First-principles data

compound, space group, functional, shear modulus [GPa], Young's modulus [GPa], expt.
Ca₃Lu₂O₆, #12, r²SCAN, 68, 169, -
ScGaW3O12, P213, GGA-PBEsol, 24, 60, -
La₆RhBi₃Se₂, #12, r²SCAN, 27, 70, -
Ag₂WS₄, #121, r²SCAN+rVV10, 15, 38, -
RhIn₂Sn, #136, r²SCAN+rVV10, 25, 69, -
Hg2CdZnS4, Pmm2, r²SCAN, 19, 51, -
zinc blende CdTe, -, r²SCAN, 14, 38, "shear modulus = 14 GPa (polycrystal, 298 K), Young's modulus = 36.52 GPa (cubic)"
Hf₄TiN₄, #87, r²SCAN, 125, 318, -
NaScSn, #129, r²SCAN, 11, 29, -
NaWO₃, #167, r²SCAN, 96, 239, -
RbFe12Co14Ga4, P4/mmm, r²SCAN, 42, 110, -
BaLa₂NiO₅, #71, r²SCAN+U, 54, 141, -
Ni(IO₃)₂, #205, r²SCAN+U, 31, 74, -
BaCa3Te4O16, P2, r²SCAN, 34, 90, -
Sc₃Nb₂Si₃, #193, GGA-PBEsol, 91, 223, -
Ge5V6O25, R-3, r²SCAN, 33, 76, -
LiLa2MoO6, P21/c, r²SCAN+U, 52, 133, -
LiMnTa2O6, R3, r²SCAN, 82, 211, -
SrCu₂Al, #166, r²SCAN, 29, 76, -
LaAl₂, #141, r²SCAN, 38, 94, -
KBF₄, #230, r²SCAN, 8, 20, -
MgBe₄Te₅, #36, r²SCAN+rVV10, 32, 80, -
Y₂RhSe, #166, r²SCAN, 36, 94, -
TmMnFe5Sn6, Cmm2, r²SCAN, 63, 156, -
KBiSi2O4, P-3m1, r²SCAN, 15, 40, -
Mn₃Ge, #86, r²SCAN, 51, 124, -
TaB, Pnma, r²SCAN, 227, 544, -
Ni₂FeO₂(BO₃) ludwigite, -, r²SCAN+U, 83, 218, -
CsF, #194, r²SCAN, 10, 27, "CsF (NaCl structure, Fm-3m): shear modulus = 9.61 GPa (polycrystal, 298 K, Voigt-Reuss-Hill average of single-crystal constants, from single-crystal elastic constants), Young's modulus = 25.41 GPa (polycrystal, 298 K, Voigt-Reuss-Hill average of single-crystal constants, from single-crystal elastic constants)"
KMgSb, #129, r²SCAN, 16, 40, -
PdPS, #60, r²SCAN, 29, 73, -
Pt₂AuAl, #51, r²SCAN, 57, 155, -